First-principles data

At the rev-vdW-DF2//r2SCAN+rVV10 level, the reaction H2O(g) → OH* + H* (dissociative adsorption; OH goes to the Si atom and H to the Ge atom) at the two atoms of one dimer (bare Si and bare Ge) on H-terminated Si(001)-(2×1) except at the reaction site (surface cell area 2.36 nm²) (remark: not checked against measurements) shows an adsorption energy before reaction (negative if bound) of -0.67 eV and a reaction energy (from the separated reactants to the product) of -2.09 eV.